crystal & space group & functional & single-crystal elastic constant C44 [GPa] & single-crystal elastic constant C55 [GPa] & single-crystal elastic constant C66 [GPa] \\
\hline
LaYO3 (lanthanum yttrium oxide) & Ibca & DFT (r2SCAN) & 61.0 & 62.2 & 57.0 \\